DFT results

r2SCAN run on Sc4AsTe2Se [I4/mmm, no. 139] finished: crystallographic density Dx = 5.234 g cm⁻³, mean NN distance = 2.756 Å, cell parameter a = 5.667 Å, lattice parameter c = 11.64 Å, avg. NN distance at the As site (6 neighbors) = 2.761 Å
MACE-MPA-0 (machine-learned potential) run on intermetallic Ca2HfTi3Ir4 [C222, no. 21] (remark: without LO-TO splitting) finished: highest Γ-point phonon frequency = 269 cm-1